Simulation summary

Calculations on a substrate-free HfO2 film 2 cation layers thick, cut parallel to the (110) plane of the tetragonal P42/nmc crystal (top and bottom surfaces each with 2 H2O added per 26 Å², Miller indices of the 3.6 × 3.6 × 5.2 Å cell) with HSE06 on r2SCAN+rVV10 geometries (remark: the same calculation in r2SCAN+rVV10 missed its lab check) yield a surface energy per unit area (mean of both faces, relative to the crystal and free H2O at 0 K) of -0.13 J/m².
Calculations on AsH3 on the unpassivated (111) face of bixbyite-phase Y2O3 (coverage 0.52 per nm², reacted: split into AsH2 (on Y) and H (on O), 1 As-H bond opened) with HSE06-D3//r2SCAN+rVV10 (remark: not checked against measurements; other products may be lower) yield a reactive adsorption energy relative to the gas-phase molecule (negative = exothermic) of -2.11 eV.
With rev-vdW-DF2//r2SCAN+rVV10, we obtain for the removal of one surface atom as SiF4(g) on SiO2(101) (α-cristobalite, 4.9 F/nm² termination + 3.7 adsorbed HF/nm²) (surface area of 1.63 nm² per cell) (remark: not checked against measurements; a rebuilt layer, which a real surface needn't reach; an upper bound) a removal energy at the easiest site found, with any ligands taken from the surface of 2.01 eV.
With RPBE//rev-vdW-DF2, we obtain for the reaction Ir(CH2CHCHCH2)(Cp)* + O* → Ir(CH2CHCHCH2)* + cyclo[CH(O)CHCHCHCH]* on Ir(111) (remark: this method puts whole depositions too far uphill) a ΔrE for separately adsorbed species of -1.81 eV.
Calculations on an O atom (bonded to 2 In, 1 Ga and 1 Zn; 2.77 Å from the defect) at an O vacancy (charge +2; the missing O was bonded to 1 In, 1 Ga and 2 Zn; nearest metals Zn at 2.0 Å, Ga at 2.1 Å, Zn at 2.1 Å, In at 2.9 Å and Zn at 3.1 Å) in a-InGaZnO4 (low density, 4.75 g/cc) with r²SCAN (remark: not checked against measurements; a learned potential made the glass; without the cell's charged background, about 0.2 eV higher per unit of positive charge; with the core hole its sign may differ) yield an initial-state contribution to the O 1s binding energy shift from the average over O atoms in the defect-free film of 0.17 eV and an O 1s binding energy shift in the initial-state approximation, relative to the same atom without the defect of 0.24 eV.
With a mean-field microkinetic model on r2SCAN+rVV10//rev-vdW-DF2 (worse than guessing on published processes), we obtain for thermal ALD of Mo3Si on Si-terminated Mo3Si(110) from Mo((CH3)3CN)2(N(CH3)2)2, then Si2H6 (doses: 10 Pa for 2 s then 100 Pa for 10 s, with 5 s purges) (remark: this model missed its lab check; growth from the precursor alone may be false; the model has no sink for the precursor's carbon, so any that stays limits growth; saturation is unsure, as dense layers rebuild the surface; no growth of Mo3Si, with solid Si3N4 favoured; that may be false, as this functional puts deposition too far uphill) a net Mo growth per cycle at 200 °C of 0.00 atoms/nm² and a net Si growth per cycle at 200 °C of 0.00 atoms/nm².
Calculations on the reaction O-H* + Si3H8 → O-SiH2(SiH3)* + SiH4 on amorphous Si2N2O with 1.7 NH2, 3.4 OH and 3.4 NH per nm² (1.18 nm² cell) with rev-vdW-DF2//r2SCAN+rVV10 (remark: r2SCAN+rVV10 missed its lab check on barriers; its edge-sharing tetrahedra may be unusually reactive; one patch of a glass that a learned potential made; the slab has a lower form) yield a ΔE‡ (from the adsorbed state) of 1.58 eV and a transition-state level, with the zero of energy at the separated reactants of 1.05 eV.
Calculations on H2* → 2 H* on Cp-precovered Mo(110) (1.7 Cp/nm²) (in-plane cell area 1.75 nm²) with RPBE//rev-vdW-DF2 yield an activation barrier relative to the adsorbed reactant of 0.09 eV, a reverse barrier referenced to the products adsorbed separately of 0.87 eV and a transition-state energy referenced to the vapor-phase reactant of -0.08 eV.